Crystal; Symmetry; System; Method; Remark; Theoretical energy band gap [eV]; experimental value
perovskite cesium cadmium fluoride; -; -; hybrid DFT (HSE06); -; 5.46; -
AgLuTe2; P-42_1m; -; r2SCAN+rVV10; -; 1.04; -
iron metagermanate; P1; -; r2SCAN+U; -; 2.03; -
CaAl2O4; Fd-3m; -; DFT (r2SCAN); -; 4.95; -
Os4ThAs12; Im-3; -; hybrid DFT (HSE06); -; 0.72; -
CoK2H5; Cmcm; spin-paired calculation; DFT (r2SCAN); -; 0.41; -
potassium metagallate; Cmce; -; DFT (r2SCAN); -; 3.47; -
Be2Ru3Y; P6/mmm; -; DFT (LDA); -; 0.00; -
VTaTh2N6; P2_1/c; -; hybrid DFT (HSE06); -; 0.51; -
Cs4TeCl2; P4/mmm; -; hybrid DFT (HSE06); -; 2.56; -
α-quartz GeO2; P3121; -; hybrid DFT (HSE06); -; 5.48; band gap = 6.6 eV (hexagonal, quartz type)
ErTlS2; R-3m; -; hybrid DFT (HSE06); 4f levels left out; 1.82; -